DFT results

| Compound | Space group | Theory | Result |
|---|---|---|---|
| intermetallic Nb2CrCu | Fm-3m, no. 225 | PET-OMAD-S (machine-learned potential) | B0 178 GPa |
| intermetallic Zr3Sn | P63/mmc, no. 194 | r2SCAN meta-GGA | frequency of the lowest Γ-point optical mode (negative values denote imaginary frequencies) 48.10 cm^-1 |